Simulation summary

We ran AM05 on Sr₂HfTe₄ (Pbam) (remark: doubtful: it includes the strain energy of another functional's geometry) and found that its enthalpy of formation is -1.2 eV atom⁻¹. When Al₂Ga₂NAs₃ (Pmm2) is calculated with TPSS (remark: doubtful: it includes the strain energy of another functional's geometry), the enthalpy of formation is -0.3 eV atom⁻¹.